Calculated properties

At the optB86b-vdW level, La replacing Hf (site 1 of 2) in triclinic Hf₄Se₁₀Ta (P1̄, #2) (substitution level 1/8) shows a N(E) within ~0.4 eV of E_F of 0.243 states/eV per atom.

According to hybrid DFT (HSE06), Pb replacing Nb (12-fold site) in tetragonal B₂Nb₃ (P4/mbm, #127) (dopant: Pb, 4.17%) has a N(E) within ~0.4 eV of E_F of 0.236 states/eV per atom.

According to optPBE-vdW, Ni replacing Cu in cubic Cu₄InSc (F4̄3m, #216) (substitution level 1/16) has a N(E) within ~0.4 eV of E_F of 0.388 states/eV per atom.

According to rVV10, a neutral Se-site vacancy (site 2 of 6) in trigonal Hf₄S₄Se₆Ti (P3m1, #156) (supercell size: 45 atoms) has a N(E) within ~0.4 eV of E_F of 0.327 states/eV per atom.

At the hybrid DFT (HSE06) level, a neutral Y-site vacancy in cubic Co₄MnY (F4̄3m, #216) (supercell size: 24 atoms) shows a N(E) within ~0.4 eV of E_F of 0.376 states/eV per atom, an electron spin polarization in an energy window around E_F of -37.33 % and a maximum spin magnetic moment on a single atom of 4.198 μ_B.

According to rev-vdW-DF2, Se substituting for Br in PdBr2 (P42/mnm) (12.5% Se) has a N(E) within ~0.4 eV of E_F of 0.576 states/eV per atom.

According to optB86b-vdW, monoclinic ordered PtSe₁.₅Te₀.₅ (P2/m, #10) has a N(E) within ~0.4 eV of E_F of 0.308 states/eV per atom.

According to HSE03, neutral H at an interstitial site in tetragonal AlAu₂BaGa (I4̄m2, #119) (supercell size: 25 atoms) has a N(E) within ~0.4 eV of E_F of 0.430 states/eV per atom.